| Crystal | Symmetry | Theory | Calculated minimum direct band gap [eV] | Calculated Eg (with SOC) [eV] | Calculated spin-orbit-corrected direct band-gap energy [eV] |
|---|---|---|---|---|---|
| RaSn₂Cl₆ | C2/m, No. 12 | HSE06 | 3.98 | 3.91 | 3.93 |